Calculated properties

Compound  Symmetry  System  Functional  Remark  Hf-177 isotropic HFCC [MHz]  ¹⁷⁷Hf anisotropic hyperfine parameter b (A∥ = a + 2b) [MHz]
monoclinic HfO2  P21/c  Ag on Hf's site, charge -2, spin 1/2, about C1 symmetry, nucleus: Hf with 7 O at 1.97 to 2.25 Å, 3.82 Å from the atom with the most spin  PBEsol on HSE06 geometries  hardly checked against measurements for such a metal; the isotropic part lacks core polarization  6.62  1.06